First-principles data

## CdAl2Se4 in Cccm
DFT-HSE06 results
lowest optical-branch frequency at the BZ center (negative for an imaginary mode): -63.07 cm⁻¹

## Mo2Co in I4/mcm, in the Ta2Co lattice
LAK results
average DOS within approximately ±0.2 eV of the Fermi level: 1.062 states/eV per atom